Calculated properties

crystal  symmetry  method  result
Rh2Pd3Bi4  Pmmn, orthorhombic  r2SCAN+rVV10  density 12.21 g/cm³; energy relative to competing phases 55 meV atom⁻¹; energy of cohesion 4.10 eV per atom; D(EF) 0.50 per eV per atom
ScNiZn3Bi4  Pm, monoclinic  r2SCAN+rVV10  density 8.98 g/cm³; energy relative to competing phases 73 meV atom⁻¹; energy of cohesion 2.92 eV per atom; D(EF) 0.26 per eV per atom
MgSc2GaZrN5  P3m1  r2SCAN  density 4.96 g/cm³; energy relative to competing phases 68 meV atom⁻¹; energy of cohesion 5.80 eV per atom
Ca6Cu5PS7  P63/mmc, hexagonal  r2SCAN  density 3.67 g/cm³; energy relative to competing phases 33 meV atom⁻¹; energy of cohesion 4.52 eV per atom; D(EF) 0.02 per eV per atom
InSbSiSe5  P21/c  r2SCAN+rVV10  density 4.70 g/cm³; energy relative to competing phases 54 meV atom⁻¹; energy of cohesion 3.41 eV per atom
Ni11Ir  P-62m, hexagonal  r2SCAN  density 10.62 g/cm³; energy relative to competing phases 42 meV atom⁻¹; energy of cohesion 4.82 eV per atom; D(EF) 1.46 per eV per atom
Sc2Ir2B  Cmcm, orthorhombic  r2SCAN  density 11.11 g/cm³; energy relative to competing phases 236 meV atom⁻¹; energy of cohesion 6.49 eV per atom; D(EF) 0.38 per eV per atom
Al(NO3)2F  R-3  r2SCAN+rVV10  density 2.43 g/cm³; energy relative to competing phases 43 meV atom⁻¹; energy of cohesion 4.32 eV per atom
Ca7B2  Pmc21  r2SCAN  density 1.67 g/cm³; energy relative to competing phases 35 meV atom⁻¹; energy of cohesion 3.09 eV per atom; D(EF) 0.45 per eV per atom
Fe3TaSe5  C2  r2SCAN+rVV10  density 6.20 g/cm³; energy relative to competing phases 33 meV atom⁻¹; energy of cohesion 4.60 eV per atom; D(EF) 0.27 per eV per atom
Y2NiSnSe6  P21/c, monoclinic  r2SCAN+rVV10  density 6.33 g/cm³; energy relative to competing phases 97 meV atom⁻¹; energy of cohesion 4.54 eV per atom
SrSn6  R-3m  r2SCAN+rVV10  density 5.49 g/cm³; energy relative to competing phases 39 meV atom⁻¹; energy of cohesion 3.48 eV per atom; D(EF) 0.05 per eV per atom
NaSrP  Pnma  r2SCAN  density 3.08 g/cm³; energy relative to competing phases 8 meV atom⁻¹; energy of cohesion 3.07 eV per atom
LaVAl2  Cmcm  r2SCAN  density 4.59 g/cm³; energy relative to competing phases 185 meV atom⁻¹; energy of cohesion 4.20 eV per atom; D(EF) 0.64 per eV per atom
InSiPS2  P21/m, monoclinic  r2SCAN+rVV10  density 3.40 g/cm³; energy relative to competing phases 183 meV atom⁻¹; energy of cohesion 3.84 eV per atom
BiMnF6  P42/m  r2SCAN+U+rVV10  density 6.38 g/cm³; energy relative to competing phases 49 meV atom⁻¹
KNaTiF6  P4/nmm, tetragonal  r2SCAN+rVV10  density 2.67 g/cm³; energy relative to competing phases 8 meV atom⁻¹; energy of cohesion 4.89 eV per atom
TaO2(NO3)  P-1, triclinic  r2SCAN+rVV10  density 5.75 g/cm³; energy relative to competing phases 22 meV atom⁻¹; energy of cohesion 5.56 eV per atom
Ca2RuO5  P21/c  r2SCAN  density 3.78 g/cm³; energy relative to competing phases 2 meV atom⁻¹; energy of cohesion 5.30 eV per atom
Mn2Ga6P  P-421m  r2SCAN  density 5.96 g/cm³; energy of cohesion 3.12 eV per atom; D(EF) 0.356 per eV per atom
HfMn  Pm-3m  r2SCAN  density 10.86 g/cm³; energy of cohesion 4.80 eV per atom; D(EF) 1.649 per eV per atom
Ni3MoO6  C2/m, monoclinic  r2SCAN+U  density 5.51 g/cm³; energy relative to competing phases 81 meV atom⁻¹
Mn4GaAl5  C2/m, monoclinic  r2SCAN  density 4.66 g/cm³; energy relative to competing phases 67 meV atom⁻¹; energy of cohesion 3.58 eV per atom; D(EF) 0.42 per eV per atom
LaP2O6F  P-1, triclinic  r2SCAN+rVV10  density 3.83 g/cm³; energy of cohesion 5.92 eV per atom
Sc2Mg3Co3  P4/mmm, tetragonal  r2SCAN  density 4.15 g/cm³; energy relative to competing phases 93 meV atom⁻¹; energy of cohesion 3.51 eV per atom; D(EF) 0.45 per eV per atom
FeNi2Bi  Fm-3m  r2SCAN+rVV10  density 11.14 g/cm³; energy relative to competing phases 371 meV atom⁻¹; energy of cohesion 4.04 eV per atom; D(EF) 0.56 per eV per atom
Sc7N  R-3m, rhombohedral  r2SCAN  density 3.18 g/cm³; energy relative to competing phases 14 meV atom⁻¹; energy of cohesion 4.66 eV per atom; D(EF) 0.60 per eV per atom
Y2Sc3Ni3  Cmcm, orthorhombic  r2SCAN  density 4.97 g/cm³; energy relative to competing phases 56 meV atom⁻¹; energy of cohesion 4.58 eV per atom; D(EF) 0.97 per eV per atom
SrBiCrTcO6  R3  r2SCAN  density 7.41 g/cm³; energy relative to competing phases 27 meV atom⁻¹; energy of cohesion 5.20 eV per atom
ThTe2  P-62m, hexagonal  PBEsol  density 8.98 g/cm³; energy relative to competing phases 14 meV atom⁻¹; D(EF) 0.13 per eV per atom
CsFeO2  I-42d, tetragonal  r2SCAN  density 4.99 g/cm³; energy of cohesion 4.54 eV per atom
Nb3Ru  P4/mmm, tetragonal  r2SCAN  density 9.44 g/cm³; energy relative to competing phases -23 meV atom⁻¹; energy of cohesion 6.65 eV per atom; D(EF) 0.47 per eV per atom